Computed values

[TM] V₃C (Pmmn, #59): near-Fermi-level density of states (DOS, window half-width ≈ 0.2 eV) = 0.588 states/eV per atom
[HSE06 hybrid DFT] Y₂Ag₂Sn (P4/mbm, #127), (100) face, film thickness 7.6 Å (remark: doubtful): near-Fermi-level density of states (DOS, window half-width ≈ 0.2 eV) = 0.695 states/eV per atom